First-principles data

orthorhombic Y4PtTe in Pnma, (101) facet by DFT (r2SCAN) => E_surf 0.86 J m-2
tetragonal CdZnSi2As4 in I-4, (101) facet by r2SCAN+rVV10 => E_surf 0.86 J m-2
SrPt5 in P6/mmm, (30-31) surface by r2SCAN+rVV10 => E_surf 1.88 J m-2
Nb5N6 in P63/mcm, (11-23) surface by DFT (r2SCAN) => E_surf 2.14 J m-2